Simulation summary

## hexagonal close-packed Na
EAM (force field) results
energy relative to the bcc structure: -3.23 meV/atom

## hcp Li
GGA-PBE results
remark: doubtful: it includes the strain energy of another functional's geometry
energy relative to the bcc structure: -5.01 meV/atom

## fcc Ti
GFN1-xTB (tight binding) results
energy relative to the bcc structure: -150.7 meV/atom

## hexagonal Mo in No. 194
GGA-PBEsol results
remark: doubtful: it includes the strain energy of another functional's geometry
energy relative to the bcc structure: 455.6 meV/atom

## cubic Ta in No. 223
PET-OMat-S (machine-learned potential) results
energy relative to the bcc structure: 8.27 meV/atom